Computed values

Formula, Space group, Method, DOS within ~0.4 eV of E_F [states/eV per atom]
Ag₈In₃Sn, #160, r2SCAN+SOC, 0.327